First-principles data

Task: estimate the DFT (PBEsol) result for Mg2Pt6B in Fm-3m.
Answer: electrical resistivity at 300 K 20.3 μΩ cm

Task: estimate the DFT (LDA) result for CsBaCl3 in P4/mbm (remark: doubtful: it includes the strain energy of another functional's geometry).
Answer: heat of formation -2.43 eV per atom

Q: What does DFT (PBEsol) give for TaWV4 in Cmmm?
A: The Debye temperature derived from elastic moduli is 282.6 K.

Task: estimate the TM result for CaF₆Mn in R3̄, rhombohedral (-3% [0001] uniaxial strain).
Answer: calculated bandgap energy 2.92 eV